DFT results

Task: estimate the harmonic transition-state theory on r2SCAN+rVV10//rev-vdW-DF2 result for *Si2H6 → *SiH3SiH2 + *H on Rh(211) predosed with chlorine to 5.6 atoms nm⁻² (slab cell with a surface area of 1.07 nm²) (remark: the same calculation in rev-vdW-DF2 missed its lab check on clean surfaces' barriers; the saddle has no imaginary mode on a rigid slab; the saddle is mainly another motion than the bond's breaking; the slab's lower magnetic state isn't used).
Answer: base-10 logarithm of the reaction probability per incident gas molecule at 300 °C, if not blocked by the layer -1.1

Q: What does harmonic transition-state theory on RPBE//rev-vdW-DF2 give for *CH3CH(CH3)OH → *CH3C(CH3)OH + *H on Ru(0001) predosed with fluorine to 11.8 atoms nm⁻² (slab cell with a surface area of 1.02 nm²) (remark: the barrier may be too high, as the path starts above the reactants' lowest state; the barrier may be too low, as DFT didn't follow the whole path; any barrier to entering the layer is left out; may be too fast, as any rise to the separated fragments isn't counted)?
A: The base-10 logarithm of the reaction probability per incident gas molecule at 300 °C, if not blocked by the layer is -13.3.